## hydroxylated α-cristobalite SiO2(101) (single silanols, 4.9 OH/nm²), band of the O-H stretch of OH bonded to Si (one mode per cell) at the reacting site after the step O-HfCl3* + N2H4 → O-HfCl2(NHNH2)* + HCl (earlier: HfCl4 binds at O-H and loses Cl as HCl), slab model with a cell area of 1.6 nm²
rev-vdW-DF2 results
remark: such values missed their lab check in r2SCAN+rVV10; the product may have lower forms
harm. freq.: 3698 1/cm